DFT results

| Crystal | System | Theory | Remark | Result |
|---|---|---|---|---|
| Hf0.5Zr0.5O2:Ho (Pca2₁, 18.8% cation-site substitution, 4.69% of O sites vacant for charge balance) | stress-free, one quasi-random Hf13Zr13Ho6O61 cell | hybrid DFT (HSE06) | not checked against measurements; the polar phase is strongly distorted; a more distorted form of the stress-free polar phase is lower; 4f levels left out | computed band gap (counting any defect levels) 5.3 eV |
| tetragonal (P42/nmc) HfO2 with La on 12.5% of the cation sites and Mo on 6.25% of the cation sites | stress-free, one quasi-random Hf26La4Mo2O64 cell | DFT-PBEsol | not checked against measurements; the tetragonal cell is distorted, and is tetragonal only on average | computed band gap (counting any defect levels) 2.3 eV |
| polar orthorhombic (Pca21) Hf0.5Zr0.5O2 with Lu on 6.25% of the cation sites and compensating vacancies on 1.56% of the O sites | clamped to the polar phase's (111) plane at 0% biaxial strain, in its own lowest orientation, one quasi-random Hf15Zr15Lu2O63 cell | DFT (r2SCAN) | not checked against measurements | computed band gap (counting any defect levels) 3.9 eV |
| antipolar orthorhombic (Pbca) Hf0.5Zr0.5O2 with Al on 6.25% of the cation sites and W on 3.12% of the cation sites | stress-free, one quasi-random Zr15Hf14Al2WO64 cell | HSE06 on r²SCAN+rVV10 geometries | not checked against measurements | computed band gap (counting any defect levels) 4.1 eV |
| HfO2 + 6.25 at.% Ba + 6.25 at.% W (cation basis), orthorhombic Pbca, antipolar | stress-free, one quasi-random Hf28Ba2W2O64 cell | HSE06 on r²SCAN+rVV10 geometries | not checked against measurements | computed band gap (counting any defect levels) 3.4 eV |
| (Be, Ge)-codoped AlN in the rocksalt structure (4.17% and 4.17% of cation sites, respectively) | stress-free, one quasi-random Al44Be2Ge2N48 cell | HSE06 on r²SCAN+rVV10 geometries | this method missed its lab check | computed band gap (counting any defect levels) 4.5 eV |
| charge-compensated Ga-doped tetragonal ZrO2 (P42/nmc) with Ga on 12.5% of cation sites and vacancies on 3.12% of O sites | clamped to the polar phase's (111) plane at 0% biaxial strain, in its own lowest orientation, one quasi-random Zr28Ga4O62 cell | DFT (r2SCAN) | not checked against measurements; the tetragonal cell is distorted, and is tetragonal only on average | computed band gap (counting any defect levels) 4.3 eV |
| charge-compensated Y-doped tetragonal HfO2 (P42/nmc) with Y on 6.25% of cation sites and vacancies on 1.56% of O sites | clamped to the polar phase's (001) plane at 0% biaxial strain, in its own lowest orientation, one quasi-random Hf30Y2O63 cell | DFT-PBEsol | not checked against measurements; the tetragonal cell is distorted, and is tetragonal only on average | computed band gap (counting any defect levels) 4.3 eV |
| Hf0.75Zr0.25O2:Mg (Pca2₁, 6.25% cation-site substitution, 3.12% of O sites vacant for charge balance) | stress-free, one quasi-random Hf23Zr7Mg2O62 cell, uniform polarization reversal with oxygen crossing the cation planes, through Pbcm | HSE06 on r²SCAN+rVV10 geometries | - | computed band gap (at the transition state) 5.0 eV |
| polar orthorhombic (Pca21) HfO2 with Sc on 6.25% of the cation sites and W on 3.12% of the cation sites | stress-free, one quasi-random Hf29Sc2WO64 cell, uniform polarization reversal with the polar and spacer layers swapping roles | HSE06 on r²SCAN+rVV10 geometries | another path to the same state is lower | computed band gap (at the transition state) 4.4 eV |
| zinc blende Al0.67Sc0.33N with C on 4.17% of the anion sites and O on 4.17% of the anion sites | stress-free, one quasi-random Al32Sc16C2N44O2 cell | HSE06 on r²SCAN+rVV10 geometries | this method missed its lab check | computed band gap (counting any defect levels) 3.0 eV |
| monoclinic P21/c Hf0.5Zr0.5O2 co-doped with Ba (6.25%) and W (6.25%) on the cation sublattice | stress-free, one quasi-random Hf14Zr14Ba2W2O64 cell | DFT (r2SCAN) | not checked against measurements | computed band gap (counting any defect levels) 3.1 eV |
| HfO2 + 6.25 at.% Y + 6.25 at.% Ta (cation basis), orthorhombic Pbca, antipolar | clamped to the polar phase's (001) plane at -2% biaxial strain, in its own lowest orientation, one quasi-random Hf28Y2Ta2O64 cell | DFT (LDA) | not checked against measurements | computed band gap (counting any defect levels) 3.7 eV |
| a bilayer of HfSSe (Se-Hf-S from the bottom) on HfSe2 in AbC AcB stacking | sites lettered from the bottom, anions in capitals, strained to a common lattice | HSE06 on r²SCAN+rVV10 geometries | not checked against measurements | computed band gap 1.1 eV |
| ZrO2:Ga (Pca2₁, 6.25% cation-site substitution, 1.56% of O sites vacant for charge balance) | (111) film at 0% biaxial strain, one quasi-random Zr30Ga2O63 cell, lowest unconstrained path found for polarization reversal in 32 formula units | HSE06 on r²SCAN+rVV10 geometries | - | computed band gap (at the transition state) 5.1 eV |
| Hf0.5Zr0.5O2 + 12.5 at.% Sc + 6.25 at.% Mo (cation basis), orthorhombic Pbca, antipolar | stress-free, one quasi-random Hf13Zr13Sc4Mo2O64 cell | HSE06 on r²SCAN+rVV10 geometries | not checked against measurements | computed band gap (counting any defect levels) 3.0 eV |
| polar orthorhombic (Pca21) HfO2 with N on 1.56% of the anion sites and H on 1.56% of the anion sites | stress-free, Hf32O62NH cell, uniform polarization reversal with the polar and spacer layers swapping roles | HSE06 on r²SCAN+rVV10 geometries | another path to the same state is lower | computed band gap (at the transition state) 5.2 eV |
| noncentrosymmetric orthorhombic Pca2₁ polymorph of ZrO2 | clamped to the polar phase's (101) plane at +2% biaxial strain, in its own lowest orientation | HSE06 on r²SCAN+rVV10 geometries | not checked against measurements | computed band gap 5.5 eV |
| MoSSe/MoSSe bilayer (AbA BcB, bottom layer Se-Mo-S, top layer S-Mo-Se, both read upward) | under a vertical pressure of 2 GPa, sites lettered from the bottom, anions in capitals | HSE06 on r²SCAN+rVV10 geometries | not checked against measurements | computed band gap 1.2 eV |
| wurtzite ZnS with Cd on 50% of the cation sites | stress-free, one quasi-random Zn24Cd24S48 cell | HSE06 on r²SCAN+rVV10 geometries | this method missed its lab check | computed band gap (counting any defect levels) 2.7 eV |
| HfO2:Al (Pca2₁, 12.5% cation-site substitution, 3.12% of O sites vacant for charge balance) | (001) film at -2% biaxial strain, one quasi-random Hf28Al4O62 cell, uniform polarization reversal with the polar and spacer layers swapping roles | HSE06 on r²SCAN+rVV10 geometries | a more distorted form of the stress-free polar phase is lower | computed band gap (at the transition state) 5.7 eV |
| polar orthorhombic (Pca21) Hf0.5Zr0.5O2 with Sc on 6.25% of the cation sites and W on 3.12% of the cation sites | stress-free, one quasi-random Zr15Hf14Sc2WO64 cell | HSE06 on r²SCAN+rVV10 geometries | not checked against measurements | computed band gap (counting any defect levels) 4.0 eV |
| HfO2:Ti (Pca2₁, Ti on 12.5% of cation sites) | (001) film at +2% biaxial strain, one quasi-random Hf28Ti4O64 cell, uniform polarization reversal with the polar and spacer layers swapping roles | HSE06 on r²SCAN+rVV10 geometries | - | computed band gap (at the transition state) 4.7 eV |
| Hf0.5Zr0.5O2:Ba (Pca2₁, 3.12% cation-site substitution, 1.56% of O sites vacant for charge balance) | (001) film at -2% biaxial strain, one quasi-random Zr16Hf15BaO63 cell, uniform polarization reversal with the polar and spacer layers swapping roles | HSE06 on r²SCAN+rVV10 geometries | - | computed band gap (at the transition state) 5.4 eV |
| antiparallel bilayer of MoGe2N4 in AbBcBbA BaAcAaB stacking | sites lettered from the bottom, anions in capitals | HSE06 on r²SCAN+rVV10 geometries | not checked against measurements | computed band gap 1.3 eV |
| wz-Zn0.67Mg0.33O alloyed with Se at an anion fraction of 4.17% | stress-free, one quasi-random Zn32Mg16O46Se2 cell | HSE06 on r²SCAN+rVV10 geometries | this method missed its lab check | computed band gap (counting any defect levels) 2.8 eV |
| N:Hf0.5Zr0.5O2 (antipolar Pbca, N on 3.12% of anion sites, compensating V_O on 1.56% of O sites) | clamped to the polar phase's (111) plane at -2% biaxial strain, in its own lowest orientation, one quasi-random Hf16Zr16O61N2 cell | DFT-PBEsol | not checked against measurements | computed band gap (counting any defect levels) 3.3 eV |
| N-substituted o-HfO2 (Pca2₁, polar) with N on 3.12% of anion sites and compensating vacancies on 1.56% of O sites | (111) film at +2% biaxial strain, Hf32O61N2 cell, uniform polarization reversal through the tetragonal structure | HSE06 on r²SCAN+rVV10 geometries | the tetragonal structure is distorted | computed band gap (at the transition state) 5.1 eV |
| sphalerite-structure AlN:(B,Y) with 4.17 at.% B and 4.17 at.% Y relative to all cations | stress-free, one quasi-random Al44B2Y2N48 cell | HSE06 on r²SCAN+rVV10 geometries | this method missed its lab check | computed band gap (counting any defect levels) 4.2 eV |
| wz-ZnO with Ge and compensating vacancies on 2.08% and 2.08% of the cation lattice sites, respectively | stress-free, one quasi-random Zn46GeO48 cell, uniform polarization reversal through the layered hexagonal structure | HSE06 on r²SCAN+rVV10 geometries | - | computed band gap (at the transition state) 2.4 eV |
| sphalerite-structure GaN:(Sr,Sn) with 12.5 at.% Sr and 12.5 at.% Sn relative to all cations | stress-free, one quasi-random Ga36Sr6Sn6N48 cell | HSE06 on r²SCAN+rVV10 geometries | this method missed its lab check | computed band gap (counting any defect levels) 1.5 eV |
| Hf0.75Zr0.25O2:Ba (Pca2₁, 3.12% cation-site substitution, 1.56% of O sites vacant for charge balance) | stress-free, one quasi-random Hf23Zr8BaO63 cell, lowest unconstrained path found for polarization reversal in 32 formula units | HSE06 on r²SCAN+rVV10 geometries | - | computed band gap (at the transition state) 5.6 eV |